Computed values

zinc-blende InSb (F-43m), Au on In's site by DD-RSH-CAM (remark: this charge state isn't settled) -> nearest-neighbour Au–Sb distance, charge state 0 2.66 angstrom, gold displacement from the lattice site in the 0 charge state 0.01 angstrom, nearest-neighbour Au–Sb distance, charge state -1 2.67 angstrom, gold displacement from the lattice site in the -1 charge state 0.01 angstrom
zinc-blende GaSb, point defect Au_Ga by HSE06 -> nearest-neighbour Au–Sb distance, charge state 0 2.62 angstrom, gold displacement from the lattice site in the 0 charge state 0.02 angstrom, nearest-neighbour Au–Sb distance, charge state -1 2.62 angstrom, gold displacement from the lattice site in the -1 charge state 0.02 angstrom, nearest-neighbour Au–Sb distance, charge state -2 2.62 angstrom, gold displacement from the lattice site in the -2 charge state 0.01 angstrom